DFT results

TaVSe5 [I4mm], at 2 GPa by DFT-PBEsol -> change in volume -4.357 %
orthorhombic HfZr₃O₈ [Pmm2], +2% equibiaxial strain in (100), other strain components zero by DFT-PBEsol (remark: doubtful) -> hole mass (harmonic mean over directions) 1.242 m_e
monoclinic Ge₂Bi₂Te₅ [Cm] by DFT-PBEsol -> theoretical smallest direct gap 0.329 eV
GaBiO4 [P3121] by r2SCAN+rVV10 -> volume 14 Å³ per atom
tetragonal Pb₂CaTa₃O₉ [P4/mmm] by MACE-MPA-0 (machine-learned potential) -> lowest optical phonon at the zone centre (negative if imaginary) -86.84 cm⁻¹
monoclinic Pd₃Zn₃SnGe [Pm] by PET-OMat-S (machine-learned potential) -> bulk modulus 101 GPa
trigonal SnSi₃C₄ [P3m1] by DFT-PBE -> elastic constant C33 457.7 GPa, elastic constant C44 119.2 GPa
hexagonal RbVCl₃ [P6₃/mmc], (0001) plane strained biaxially by +1.5% by MACE-MPA-0 (machine-learned potential) -> lowest optical phonon at the zone centre (negative if imaginary) 21.25 cm⁻¹